Relaxed structures from a DFT study of SiH3CH3 adsorbed on Co/Si-terminated CoSi(100) precovered with 3.4 CO per nm²

They can include metastable forms and reference structures, such as a clean host or a free molecule. Learned potentials proposed many of the starting structures, and made any amorphous part.

A slab (C5Co48H6O4Si49), relaxed in rev-vdW-DF2 with the first 48 atoms held:
112
Lattice="12.4992 0 0 -3.1248 9.3744 0 0 0 25" pbc="T T F"
Co 0 2.219 6
Co 6.25 2.219 6
Co 3.125 5.344 6
Co 9.374 5.344 6
Co 0 8.469 6
Co 6.25 8.469 6
Si 0.983 0 6.055
Si 7.232 0 6.055
Si 4.107 3.125 6.055
Si 10.357 3.125 6.055
Si 0.983 6.25 6.055
Si 7.232 6.25 6.055
Si 4.687 0.58 6.874
Si 10.937 0.58 6.874
Co 2.468 1.562 6.929
Co 8.718 1.562 6.929
Si 1.562 3.704 6.874
Si 7.812 3.704 6.874
Co -0.657 4.687 6.929
Co 5.593 4.687 6.929
Si -1.562 6.829 6.874
Si 4.687 6.829 6.874
Co 2.468 7.812 6.929
Co 8.718 7.812 6.929
Co 4.687 2.468 8.21
Co 10.937 2.468 8.21
Co 1.562 5.593 8.21
Co 7.812 5.593 8.21
Co -1.562 8.718 8.21
Co 4.687 8.718 8.21
Si 0.58 1.562 8.264
Si 6.829 1.562 8.264
Si 3.704 4.687 8.264
Si 9.954 4.687 8.264
Si 0.58 7.812 8.264
Si 6.829 7.812 8.264
Co 5.344 0 9.139
Co 11.594 0 9.139
Si 3.125 0.983 9.084
Si 9.374 0.983 9.084
Co 2.219 3.125 9.139
Co 8.469 3.125 9.139
Si 0 4.107 9.084
Si 6.25 4.107 9.084
Co -0.906 6.25 9.139
Co 5.344 6.25 9.139
Si 3.125 7.232 9.084
Si 9.374 7.232 9.084
Co 0.013 2.221 10.427
Co 6.258 2.221 10.423
Co 3.139 5.345 10.415
Co 9.385 5.333 10.413
Co 0.011 8.481 10.425
Co 6.269 8.477 10.425
Si 0.987 0.008 10.501
Si 7.239 0.012 10.49
Si 4.108 3.121 10.505
Si 10.359 3.126 10.498
Si 0.984 6.257 10.483
Si 7.236 6.251 10.486
Si 4.707 0.567 11.296
Si 10.951 0.558 11.305
Si 1.573 3.693 11.292
Si 7.827 3.691 11.294
Co -0.668 4.7 11.336
Co 5.587 4.689 11.342
Si -1.558 6.821 11.3
Si 4.708 6.816 11.286
Co 2.46 7.812 11.333
Co 8.736 7.78 11.296
Co 2.465 1.564 11.381
Co 8.714 1.565 11.361
Co 4.718 2.419 12.631
Co 10.978 2.462 12.611
Co 1.608 5.572 12.584
Co 7.855 5.572 12.596
Co -1.521 8.699 12.615
Co 4.728 8.685 12.585
Si 0.604 1.52 12.893
Si 6.851 1.484 12.878
Si 3.732 4.619 12.859
Si 9.965 4.638 12.878
Si 0.595 7.747 12.862
Si 6.856 7.76 12.871
Si 0.06 4.025 13.423
Si 6.317 4.003 13.423
Si 3.213 7.114 13.403
Si 9.432 7.174 13.436
Co 8.454 9.294 13.417
Si 3.202 0.856 13.514
Si 9.475 0.883 13.469
Co 8.471 3.005 13.561
Co 2.202 3.076 13.557
Co -0.883 6.118 13.567
Co 5.365 6.119 13.561
Co 2.268 9.211 13.553
H 2.208 3.784 14.901
H 2.862 0.579 15.206
C 8.561 3.118 15.308
C 5.47 6.245 15.304
C -0.766 6.279 15.305
C 2.401 9.227 15.293
Si 2.435 2.12 15.576
H 4.751 2.735 16.222
H 1.171 1.739 16.278
O 2.5 9.227 16.447
O 8.616 3.214 16.459
O 5.528 6.327 16.456
O -0.666 6.404 16.451
C 3.8 2.607 16.761
H 3.541 3.576 17.218
H 3.939 1.866 17.558

A slab (C5Co48H6O4Si49), relaxed in rev-vdW-DF2 with the first 48 atoms held:
112
Lattice="12.4992 0 0 -3.1248 9.3744 0 0 0 25" pbc="T T F"
Co 0 2.219 6
Co 6.25 2.219 6
Co 3.125 5.344 6
Co 9.374 5.344 6
Co 0 8.469 6
Co 6.25 8.469 6
Si 0.983 0 6.055
Si 7.232 0 6.055
Si 4.107 3.125 6.055
Si 10.357 3.125 6.055
Si 0.983 6.25 6.055
Si 7.232 6.25 6.055
Si 4.687 0.58 6.874
Si 10.937 0.58 6.874
Co 2.468 1.562 6.929
Co 8.718 1.562 6.929
Si 1.562 3.704 6.874
Si 7.812 3.704 6.874
Co -0.657 4.687 6.929
Co 5.593 4.687 6.929
Si -1.562 6.829 6.874
Si 4.687 6.829 6.874
Co 2.468 7.812 6.929
Co 8.718 7.812 6.929
Co 4.687 2.468 8.21
Co 10.937 2.468 8.21
Co 1.562 5.593 8.21
Co 7.812 5.593 8.21
Co -1.562 8.718 8.21
Co 4.687 8.718 8.21
Si 0.58 1.562 8.264
Si 6.829 1.562 8.264
Si 3.704 4.687 8.264
Si 9.954 4.687 8.264
Si 0.58 7.812 8.264
Si 6.829 7.812 8.264
Co 5.344 0 9.139
Co 11.594 0 9.139
Si 3.125 0.983 9.084
Si 9.374 0.983 9.084
Co 2.219 3.125 9.139
Co 8.469 3.125 9.139
Si 0 4.107 9.084
Si 6.25 4.107 9.084
Co -0.906 6.25 9.139
Co 5.344 6.25 9.139
Si 3.125 7.232 9.084
Si 9.374 7.232 9.084
Co 0.02 2.227 10.425
Co 6.26 2.231 10.424
Co 3.138 5.344 10.425
Co 9.382 5.346 10.425
Co 0.011 8.459 10.413
Co 6.263 8.469 10.415
Si 0.987 0.003 10.486
Si 7.233 0.01 10.484
Si 4.113 3.128 10.503
Si 10.363 3.136 10.488
Si 7.232 6.246 10.502
Si 0.985 6.251 10.496
Si 4.696 0.571 11.303
Si 10.953 0.568 11.287
Co 2.49 1.531 11.296
Co 8.709 1.561 11.333
Si 1.577 3.685 11.304
Si 7.824 3.686 11.312
Si -1.549 6.819 11.292
Si 4.702 6.819 11.286
Co 2.458 7.824 11.331
Co 8.709 7.816 11.343
Co -0.657 4.692 11.357
Co 5.588 4.684 11.373
Co 4.741 2.448 12.628
Co 10.974 2.437 12.582
Co 1.609 5.591 12.615
Co 7.838 5.551 12.627
Co -1.521 8.698 12.596
Co 4.728 8.699 12.586
Si 0.603 1.512 12.864
Si 6.855 1.504 12.881
Si 3.727 4.632 12.896
Si 9.972 4.624 12.852
Si 6.849 7.748 12.856
Si 0.588 7.763 12.871
Si 3.18 0.925 13.434
Si 9.455 0.864 13.413
Co 2.199 3.045 13.417
Si 3.196 7.146 13.407
Si 9.438 7.134 13.426
Si 0.101 4.01 13.465
Si 6.304 4.01 13.538
Co 5.348 6.164 13.546
Co 8.542 2.971 13.555
Co -0.906 6.131 13.56
Co 2.233 9.233 13.572
Co 8.487 9.249 13.558
H 9.306 3.042 14.868
H 6.096 3.692 15.238
C 11.724 0.038 15.297
C -0.828 6.222 15.309
C 5.354 6.343 15.284
C 2.24 9.266 15.323
Si 7.652 3.28 15.583
H 8.27 5.625 16.131
O 11.79 0.162 16.445
H 7.303 2.051 16.356
O 5.345 6.487 16.433
O -0.789 6.292 16.463
O 2.222 9.271 16.48
C 8.163 4.69 16.702
H 9.143 4.452 17.146
H 7.439 4.85 17.512

A slab (C5Co48H6O4Si49), relaxed in rev-vdW-DF2 with the first 48 atoms held:
112
Lattice="12.4992 0 0 -3.1248 9.3744 0 0 0 25" pbc="T T F"
Co 0 2.219 6
Co 6.25 2.219 6
Co 3.125 5.344 6
Co 9.374 5.344 6
Co 0 8.469 6
Co 6.25 8.469 6
Si 0.983 0 6.055
Si 7.232 0 6.055
Si 4.107 3.125 6.055
Si 10.357 3.125 6.055
Si 0.983 6.25 6.055
Si 7.232 6.25 6.055
Si 4.687 0.58 6.874
Si 10.937 0.58 6.874
Co 2.468 1.562 6.929
Co 8.718 1.562 6.929
Si 1.562 3.704 6.874
Si 7.812 3.704 6.874
Co -0.657 4.687 6.929
Co 5.593 4.687 6.929
Si -1.562 6.829 6.874
Si 4.687 6.829 6.874
Co 2.468 7.812 6.929
Co 8.718 7.812 6.929
Co 4.687 2.468 8.21
Co 10.937 2.468 8.21
Co 1.562 5.593 8.21
Co 7.812 5.593 8.21
Co -1.562 8.718 8.21
Co 4.687 8.718 8.21
Si 0.58 1.562 8.264
Si 6.829 1.562 8.264
Si 3.704 4.687 8.264
Si 9.954 4.687 8.264
Si 0.58 7.812 8.264
Si 6.829 7.812 8.264
Co 5.344 0 9.139
Co 11.594 0 9.139
Si 3.125 0.983 9.084
Si 9.374 0.983 9.084
Co 2.219 3.125 9.139
Co 8.469 3.125 9.139
Si 0 4.107 9.084
Si 6.25 4.107 9.084
Co -0.906 6.25 9.139
Co 5.344 6.25 9.139
Si 3.125 7.232 9.084
Si 9.374 7.232 9.084
Co 0.01 2.226 10.429
Co 6.259 2.226 10.428
Co 3.142 5.344 10.416
Co 9.383 5.347 10.422
Co 0.013 8.478 10.42
Co 6.266 8.457 10.415
Si 0.987 0.016 10.493
Si 7.235 0.001 10.482
Si 4.108 3.126 10.508
Si 10.358 3.127 10.498
Si 7.237 6.25 10.5
Si 0.988 6.256 10.482
Si 4.703 0.569 11.294
Si 10.945 0.566 11.304
Co 8.73 1.528 11.292
Si 1.572 3.692 11.294
Si 7.823 3.683 11.302
Co -0.671 4.701 11.345
Si -1.547 6.825 11.289
Si 4.709 6.812 11.288
Co 2.466 7.814 11.33
Co 8.717 7.82 11.344
Co 2.457 1.565 11.374
Co 5.594 4.683 11.364
Co 4.703 2.418 12.625
Co 10.968 2.442 12.62
Co 1.607 5.573 12.582
Co 7.862 5.584 12.618
Co -1.52 8.699 12.597
Co 4.74 8.695 12.587
Si 0.593 1.502 12.889
Si 6.848 1.509 12.87
Si 3.732 4.613 12.865
Si 9.981 4.628 12.892
Si 0.598 7.755 12.853
Si 6.845 7.755 12.873
Si 9.421 0.921 13.429
Co 8.447 3.041 13.412
Si 0.057 4.023 13.428
Si 3.207 7.122 13.403
Si 9.464 7.133 13.427
Si 3.199 0.858 13.508
Si 6.346 4 13.471
Co 2.266 9.223 13.541
Co 2.189 3.072 13.559
Co -0.873 6.132 13.567
Co 5.35 6.128 13.561
Co 8.486 9.22 13.578
H 2.221 3.79 14.898
H 2.863 0.58 15.209
C 5.427 6.212 15.31
C -0.733 6.289 15.303
C 2.423 9.246 15.279
C 8.432 9.249 15.328
Si 2.454 2.126 15.579
H 4.782 2.734 16.199
H 1.201 1.77 16.307
O -0.617 6.42 16.447
O 2.535 9.246 16.432
O 5.464 6.274 16.465
O 8.37 9.255 16.483
C 3.834 2.613 16.744
H 3.582 3.584 17.2
H 3.975 1.873 17.543

A slab (C5Co48H6O4Si49), relaxed in rev-vdW-DF2 with the first 48 atoms held:
112
Lattice="12.4992 0 0 -3.1248 9.3744 0 0 0 25" pbc="T T F"
Co 0 2.219 6
Co 6.25 2.219 6
Co 3.125 5.344 6
Co 9.374 5.344 6
Co 0 8.469 6
Co 6.25 8.469 6
Si 0.983 0 6.055
Si 7.232 0 6.055
Si 4.107 3.125 6.055
Si 10.357 3.125 6.055
Si 0.983 6.25 6.055
Si 7.232 6.25 6.055
Si 4.687 0.58 6.874
Si 10.937 0.58 6.874
Co 2.468 1.562 6.929
Co 8.718 1.562 6.929
Si 1.562 3.704 6.874
Si 7.812 3.704 6.874
Co -0.657 4.687 6.929
Co 5.593 4.687 6.929
Si -1.562 6.829 6.874
Si 4.687 6.829 6.874
Co 2.468 7.812 6.929
Co 8.718 7.812 6.929
Co 4.687 2.468 8.21
Co 10.937 2.468 8.21
Co 1.562 5.593 8.21
Co 7.812 5.593 8.21
Co -1.562 8.718 8.21
Co 4.687 8.718 8.21
Si 0.58 1.562 8.264
Si 6.829 1.562 8.264
Si 3.704 4.687 8.264
Si 9.954 4.687 8.264
Si 0.58 7.812 8.264
Si 6.829 7.812 8.264
Co 5.344 0 9.139
Co 11.594 0 9.139
Si 3.125 0.983 9.084
Si 9.374 0.983 9.084
Co 2.219 3.125 9.139
Co 8.469 3.125 9.139
Si 0 4.107 9.084
Si 6.25 4.107 9.084
Co -0.906 6.25 9.139
Co 5.344 6.25 9.139
Si 3.125 7.232 9.084
Si 9.374 7.232 9.084
Co 0.015 2.223 10.422
Co 6.261 2.22 10.422
Co 3.137 5.333 10.413
Co 9.387 5.347 10.419
Co 0.018 8.476 10.426
Co 6.259 8.474 10.425
Si 0.989 0.014 10.49
Si 7.234 0 10.499
Si 4.11 3.124 10.502
Si 10.363 3.131 10.491
Si 0.986 6.25 10.485
Si 7.235 6.257 10.489
Si 4.702 0.56 11.302
Si 10.955 0.567 11.295
Si 1.577 3.689 11.3
Si 7.828 3.693 11.292
Co -0.663 4.695 11.344
Co 5.59 4.691 11.343
Si -1.545 6.82 11.29
Si 4.694 6.815 11.302
Co 2.485 7.777 11.297
Co 8.706 7.817 11.341
Co 2.468 1.566 11.362
Co 8.71 1.568 11.35
Co 10.979 2.436 12.6
Co 4.742 2.458 12.621
Co 1.607 5.575 12.592
Co 7.859 5.566 12.598
Co -1.535 8.694 12.586
Co 4.728 8.694 12.624
Si 0.599 1.494 12.887
Si 6.856 1.501 12.893
Si 3.721 4.634 12.873
Si 9.979 4.617 12.864
Si 6.845 7.734 12.868
Si 0.594 7.768 12.868
Si 9.45 0.882 13.43
Si 0.074 4.016 13.433
Si 6.335 4.008 13.431
Si 9.457 7.124 13.416
Si 3.177 7.168 13.433
Co 2.195 9.293 13.415
Si 3.209 0.894 13.468
Co 2.215 3.035 13.554
Co 8.501 2.998 13.569
Co -0.886 6.125 13.561
Co 5.367 6.102 13.568
Co 8.481 9.222 13.58
H 2.507 3.754 14.849
C 8.618 3.135 15.312
C 5.43 6.231 15.316
C -0.738 6.289 15.3
C 8.487 9.199 15.332
H 2.237 0.713 15.741
Si 2.214 2.237 15.78
H -0.241 2.568 16.178
O -0.628 6.41 16.445
O 8.717 3.25 16.458
O 5.473 6.327 16.466
O 8.463 9.157 16.487
H 3.453 2.553 16.559
C 0.684 2.764 16.742
H 0.734 3.843 16.955
H 0.621 2.22 17.695

A slab (C5Co48H6O4Si49), relaxed in rev-vdW-DF2 with the first 48 atoms held:
112
Lattice="12.4992 0 0 -3.1248 9.3744 0 0 0 25" pbc="T T F"
Co 0 2.219 6
Co 6.25 2.219 6
Co 3.125 5.344 6
Co 9.374 5.344 6
Co 0 8.469 6
Co 6.25 8.469 6
Si 0.983 0 6.055
Si 7.232 0 6.055
Si 4.107 3.125 6.055
Si 10.357 3.125 6.055
Si 0.983 6.25 6.055
Si 7.232 6.25 6.055
Si 4.687 0.58 6.874
Si 10.937 0.58 6.874
Co 2.468 1.562 6.929
Co 8.718 1.562 6.929
Si 1.562 3.704 6.874
Si 7.812 3.704 6.874
Co -0.657 4.687 6.929
Co 5.593 4.687 6.929
Si -1.562 6.829 6.874
Si 4.687 6.829 6.874
Co 2.468 7.812 6.929
Co 8.718 7.812 6.929
Co 4.687 2.468 8.21
Co 10.937 2.468 8.21
Co 1.562 5.593 8.21
Co 7.812 5.593 8.21
Co -1.562 8.718 8.21
Co 4.687 8.718 8.21
Si 0.58 1.562 8.264
Si 6.829 1.562 8.264
Si 3.704 4.687 8.264
Si 9.954 4.687 8.264
Si 0.58 7.812 8.264
Si 6.829 7.812 8.264
Co 5.344 0 9.139
Co 11.594 0 9.139
Si 3.125 0.983 9.084
Si 9.374 0.983 9.084
Co 2.219 3.125 9.139
Co 8.469 3.125 9.139
Si 0 4.107 9.084
Si 6.25 4.107 9.084
Co -0.906 6.25 9.139
Co 5.344 6.25 9.139
Si 3.125 7.232 9.084
Si 9.374 7.232 9.084
Co 0.016 2.219 10.416
Co 6.258 2.223 10.422
Co 3.141 5.332 10.415
Co 9.389 5.352 10.417
Co 0.009 8.475 10.431
Co 6.259 8.474 10.426
Si 0.983 0.001 10.505
Si 7.233 0.002 10.495
Si 4.111 3.127 10.502
Si 10.362 3.133 10.484
Si 0.984 6.25 10.482
Si 7.238 6.261 10.493
Si 4.697 0.561 11.301
Si 10.952 0.569 11.288
Co 8.705 1.575 11.338
Si 1.581 3.689 11.29
Si 7.829 3.698 11.291
Co -0.659 4.687 11.331
Co 5.596 4.699 11.345
Si -1.552 6.812 11.31
Si 4.695 6.818 11.302
Co 2.483 7.778 11.292
Co 2.466 1.56 11.365
Co 8.706 7.81 11.362
Co 10.978 2.448 12.586
Co 4.735 2.461 12.618
Co 1.612 5.571 12.587
Co 7.869 5.568 12.602
Co -1.551 8.674 12.622
Co 4.723 8.699 12.62
Si 0.596 7.77 12.849
Si 0.6 1.49 12.87
Si 6.851 1.506 12.88
Si 3.721 4.635 12.878
Si 9.983 4.633 12.87
Si 6.842 7.742 12.878
Si 9.44 0.892 13.409
Si 0.077 3.995 13.413
Si 6.333 4.016 13.428
Si 3.179 7.17 13.431
Co 2.196 9.291 13.412
Si 3.218 0.88 13.473
Co -0.837 6.104 13.544
Si 9.424 7.131 13.526
Co 8.457 9.279 13.549
Co 2.223 3.009 13.559
Co 8.489 2.997 13.572
Co 5.368 6.109 13.571
H -0.074 6.187 14.858
H 9.208 6.793 15.228
C 11.593 0.079 15.289
C 8.509 3.014 15.323
C 2.317 3.135 15.304
C 5.451 6.245 15.316
Si -1.735 6.385 15.574
H -1.119 8.719 16.176
H 10.427 5.138 16.323
O 11.585 0.218 16.439
O 8.498 3.011 16.479
O 2.372 3.244 16.454
O 5.521 6.353 16.465
C -1.243 7.774 16.725
H -0.274 7.521 17.185
H -1.984 7.92 17.523

A slab (C5Co48H6O4Si49), relaxed in rev-vdW-DF2 with the first 48 atoms held:
112
Lattice="12.4992 0 0 -3.1248 9.3744 0 0 0 27.5" pbc="T T F"
Co 0 2.219 6
Co 6.25 2.219 6
Co 3.125 5.344 6
Co 9.374 5.344 6
Co 0 8.469 6
Co 6.25 8.469 6
Si 0.983 0 6.055
Si 7.232 0 6.055
Si 4.107 3.125 6.055
Si 10.357 3.125 6.055
Si 0.983 6.25 6.055
Si 7.232 6.25 6.055
Si 4.687 0.58 6.874
Si 10.937 0.58 6.874
Co 2.468 1.562 6.929
Co 8.718 1.562 6.929
Si 1.562 3.704 6.874
Si 7.812 3.704 6.874
Co -0.657 4.687 6.929
Co 5.593 4.687 6.929
Si -1.562 6.829 6.874
Si 4.687 6.829 6.874
Co 2.468 7.812 6.929
Co 8.718 7.812 6.929
Co 4.687 2.468 8.21
Co 10.937 2.468 8.21
Co 1.562 5.593 8.21
Co 7.812 5.593 8.21
Co -1.562 8.718 8.21
Co 4.687 8.718 8.21
Si 0.58 1.562 8.264
Si 6.829 1.562 8.264
Si 3.704 4.687 8.264
Si 9.954 4.687 8.264
Si 0.58 7.812 8.264
Si 6.829 7.812 8.264
Co 5.344 0 9.138
Co 11.594 0 9.138
Si 3.125 0.983 9.084
Si 9.374 0.983 9.084
Co 2.219 3.125 9.138
Co 8.469 3.125 9.138
Si 0 4.107 9.084
Si 6.25 4.107 9.084
Co -0.906 6.25 9.138
Co 5.344 6.25 9.138
Si 3.125 7.232 9.084
Si 9.374 7.232 9.084
Co 0.013 2.23 10.432
Co 6.262 2.231 10.431
Co 3.138 5.347 10.422
Co 9.387 5.348 10.423
Co 0.012 8.459 10.413
Co 6.262 8.459 10.412
Si 0.983 0.003 10.486
Si 7.233 0.003 10.483
Si 4.111 3.131 10.499
Si 10.362 3.132 10.499
Si 0.986 6.252 10.499
Si 7.237 6.252 10.499
Si 4.694 0.57 11.302
Si 10.944 0.569 11.301
Co 2.48 1.529 11.297
Co 8.729 1.531 11.292
Si 1.578 3.686 11.304
Si 7.827 3.688 11.303
Si -1.545 6.818 11.295
Si 4.705 6.819 11.293
Co 2.464 7.821 11.339
Co 8.715 7.82 11.34
Co -0.655 4.691 11.365
Co 5.594 4.691 11.365
Co 4.718 2.449 12.613
Co 10.968 2.448 12.613
Co 1.619 5.59 12.615
Co 7.869 5.591 12.617
Co -1.512 8.702 12.595
Co 4.738 8.703 12.59
Si 0.603 1.508 12.869
Si 6.852 1.512 12.861
Si 3.736 4.627 12.884
Si 9.987 4.628 12.885
Si 0.599 7.767 12.872
Si 6.848 7.765 12.865
Si 3.187 0.92 13.439
Si 9.431 0.922 13.43
Co 2.204 3.042 13.418
Co 8.452 3.044 13.416
Si 3.208 7.149 13.426
Si 9.459 7.15 13.433
Si 0.105 4.012 13.471
Si 6.353 4.016 13.474
Co -0.886 6.138 13.56
Co 5.362 6.142 13.558
Co 2.252 9.246 13.558
Co 8.493 9.243 13.559
C 5.527 0.035 15.299
C 11.675 0.037 15.303
C -0.785 6.219 15.311
C 5.449 6.26 15.309
O 5.65 0.155 16.44
O 11.708 0.17 16.45
O -0.703 6.288 16.461
O 5.514 6.369 16.456
H 1.934 0.496 17.136
H 0.078 8.761 17.719
C 2.453 0.126 18.033
H 2.986 0.971 18.491
H 9.869 7.611 18.617
Si -1.886 8.739 19.252
H 0.248 0.38 19.713
H -1.16 8.211 20.444

A slab (C5Co48H6O4Si49), relaxed in rev-vdW-DF2 with the first 48 atoms held:
112
Lattice="12.4992 0 0 -3.1248 9.3744 0 0 0 27.5" pbc="T T F"
Co 0 2.219 6
Co 6.25 2.219 6
Co 3.125 5.344 6
Co 9.374 5.344 6
Co 0 8.469 6
Co 6.25 8.469 6
Si 0.983 0 6.055
Si 7.232 0 6.055
Si 4.107 3.125 6.055
Si 10.357 3.125 6.055
Si 0.983 6.25 6.055
Si 7.232 6.25 6.055
Si 4.687 0.58 6.874
Si 10.937 0.58 6.874
Co 2.468 1.562 6.929
Co 8.718 1.562 6.929
Si 1.562 3.704 6.874
Si 7.812 3.704 6.874
Co -0.657 4.687 6.929
Co 5.593 4.687 6.929
Si -1.562 6.829 6.874
Si 4.687 6.829 6.874
Co 2.468 7.812 6.929
Co 8.718 7.812 6.929
Co 4.687 2.468 8.21
Co 10.937 2.468 8.21
Co 1.562 5.593 8.21
Co 7.812 5.593 8.21
Co -1.562 8.718 8.21
Co 4.687 8.718 8.21
Si 0.58 1.562 8.264
Si 6.829 1.562 8.264
Si 3.704 4.687 8.264
Si 9.954 4.687 8.264
Si 0.58 7.812 8.264
Si 6.829 7.812 8.264
Co 5.344 0 9.138
Co 11.594 0 9.138
Si 3.125 0.983 9.084
Si 9.374 0.983 9.084
Co 2.219 3.125 9.138
Co 8.469 3.125 9.138
Si 0 4.107 9.084
Si 6.25 4.107 9.084
Co -0.906 6.25 9.138
Co 5.344 6.25 9.138
Si 3.125 7.232 9.084
Si 9.374 7.232 9.084
Co 0.015 2.225 10.43
Co 6.26 2.227 10.425
Co 3.135 5.346 10.424
Co 9.389 5.335 10.414
Co 0.011 8.462 10.419
Co 6.268 8.479 10.426
Si 7.237 0.013 10.491
Si 4.11 3.127 10.498
Si 10.362 3.131 10.5
Si 0.983 6.253 10.5
Si 7.236 6.252 10.484
Si -2.14 9.368 10.49
Si 4.698 0.569 11.303
Si 10.949 0.563 11.306
Co 2.484 1.529 11.302
Si 1.576 3.686 11.304
Si 7.83 3.696 11.294
Co 5.586 4.696 11.348
Si -1.553 6.817 11.304
Si 4.702 6.821 11.292
Co 2.459 7.819 11.341
Co 8.734 7.782 11.295
Co 8.711 1.568 11.361
Co -0.653 4.692 11.357
Co 4.732 2.451 12.621
Co 10.977 2.466 12.608
Co 1.616 5.591 12.619
Co 7.862 5.578 12.593
Co -1.519 8.706 12.614
Co 4.727 8.693 12.589
Si 0.604 1.523 12.861
Si 6.854 1.491 12.869
Si 3.733 4.63 12.879
Si 9.972 4.632 12.874
Si 0.593 7.758 12.881
Si 6.857 7.767 12.857
Si 3.191 0.918 13.436
Co 2.211 3.045 13.419
Si 6.331 4.019 13.432
Si 3.211 7.142 13.428
Si 9.431 7.178 13.435
Co 8.454 9.3 13.424
Si 9.474 0.893 13.473
Si 0.105 4.018 13.471
Co 8.478 3.01 13.566
Co -0.898 6.124 13.562
Co 5.377 6.131 13.561
Co 2.251 9.237 13.567
C 5.498 0.031 15.31
C 8.595 3.146 15.311
C -0.852 6.222 15.316
C 5.496 6.294 15.303
O 5.582 6.422 16.448
O 5.601 0.17 16.451
O 8.676 3.257 16.458
O -0.821 6.309 16.467
H -0.684 2.992 17.746
H 9.43 1.128 18.132
H 10.864 0.231 18.691
C 10.192 1.07 18.922
Si 11.146 2.683 19.052
H 10.239 3.818 19.391
H 9.678 0.837 19.866
H -0.295 2.591 20.1
